Calculated properties

F-terminated Si(100)-(2×1) (one F per dimer atom), one impact of a neutral 25 eV Cl atom, incident at 0° to the surface normal, trajectory 1.31 Å and 0.63 Å from two Si atoms at 2.5 Å and 3.9 Å below the top respectively, 0 K slab, depth zero at the host's highest atom and increasing inward / r2SCAN molecular dynamics (remark: one trajectory, not a mean) / E_kin,proj(t = 0.8 fs) 25.12 eV / E_kin,proj(t = 6.2 fs) 25.08 eV / E_kin,proj(t = 11.6 fs) 24.88 eV / E_kin,proj(t = 17 fs) 24.62 eV / E_kin,proj(t = 22.4 fs) 24.53 eV / E_kin,proj(t = 27.9 fs) 25.05 eV
SiO2(101) (α-cristobalite) with OCH3 at 4.9 per nm², one impact of a neutral 25 eV Ar atom, impact along the surface normal, b = 2.00 Å relative to H 1.9 Å above the top and b = 1.51 Å relative to H 0.6 Å above the top, slab at 0 K, depths from the host's highest atom, sign negative above it / r2SCAN molecular dynamics (remark: the total energy wasn't well conserved; one trajectory, not a mean) / E_kin,proj(t = 292.7 fs) 0.16 eV